First-principles data

HSE06 predicts that the (110) surface of ZnSiSb2 (I-42d) (12.8 Å film) (remark: doubtful: it includes the strain energy of another functional's geometry) has a surface energy of 0.60 J m⁻².
PET-MAD-S 1.6+D3(BJ) (machine-learned potential) predicts that the (001) facet of La₂WN₄ (#70) (16.4 Å slab) has a surface energy of 1.27 J m⁻².
r²SCAN predicts that the (100) facet of NbIr₂Cu (#139) (3.9 Å slab) has a surface energy of 2.90 J m⁻².
SevenNet-l3i5+D3(BJ) (machine-learned potential) gives the (010) surface of Mg2GeSiO6 (P21/c) (7.6 Å film) a surface energy of 1.81 J m⁻².
PET-OMAD-S (machine-learned potential) gives the (11-20) surface of Al2PAs (P-6m2) (5.5 Å film) a surface energy of 0.55 J m⁻².
r²SCAN predicts that the (110) facet of In₃Te (#62) (8.8 Å slab) (remark: doubtful: it includes the strain energy of another functional's geometry) has a surface energy of 0.28 J m⁻².
HSE06 gives the (100) facet of Ir₃Co (#139) (7.5 Å slab) (remark: doubtful: it includes the strain energy of another functional's geometry) a surface energy of 2.95 J m⁻².
PBEsol gives the (010) surface of YPtAg (Cmcm) (19.0 Å film) a surface energy of 1.58 J m⁻².
PBEsol predicts that the (110) facet of MnNi₂Ga₃ (#123) (7.7 Å slab) has a surface energy of 1.47 J m⁻².
rev-vdW-DF2 gives the (110) surface of RhBi4 (P4/nbm) (19.9 Å film) (remark: doubtful: it includes the strain energy of another functional's geometry) a surface energy of 0.67 J m⁻².
r²SCAN gives the (110) surface of Ba2MgSeO6 (Fm-3m) (8.4 Å film) a surface energy of 1.20 J m⁻².
r2SCAN+D3(BJ) gives the (110) facet of half-Heusler lithium zinc arsenide (4.2 Å slab) a surface energy of 0.70 J m⁻².
PBEsol predicts that the (010) facet of Ti₃Nb (#38) (4.7 Å slab) has a surface energy of 1.98 J m⁻².
PBEsol gives the (101) facet of Cr₈Rh (#139) (5.4 Å slab) a surface energy of 3.38 J m⁻².
PBEsol gives the (001) facet of Fe₂Pt₂Pd₅ (#12) (7.8 Å slab) a surface energy of 2.20 J m⁻².
MS0 predicts that the (0001) facet of molybdenum digermanide (#180) (6.7 Å slab) (remark: doubtful: it includes the strain energy of another functional's geometry) has a surface energy of 1.75 J m⁻².